{"formula": "a free-standing (101) film of 2 cation layers cut from rutile (P42/mnm) SnO2", "case": "bare", "xc": "HSE06 on r2SCAN+rVV10 geometries", "remark": "this method missed its lab check; the k-mesh can miss a band edge", "average bulk-referenced IP of the two surfaces [eV]": 8.79}
{"formula": "substrate-free Hf0.5Zr0.5O2 film 6 cation layers thick, cut parallel to the (101) plane of the tetragonal P42/nmc crystal", "case": "indexed on a 3.6 × 3.6 × 5.2 Å cell, Hf and Zr in alternate planes, 1×2 cell, bare, doped with 1 Si for Hf per 90 Å² cell, dopants in the middle layers", "xc": "r2SCAN+rVV10", "remark": "not checked against measurements; the k-mesh can miss a band edge", "IE at the face with the higher vacuum level in the undoped film [eV]": 7.23, "ionisation potential at the surface with the lower vacuum level before doping [eV]": 7.22, "electron affinity on the side that had the higher vacuum level in the undoped film [eV]": 2.77, "electron affinity on the side that had the lower vacuum level in the undoped film [eV]": 2.76, "calculated energy band gap (counting any surface states) [eV]": 4.5}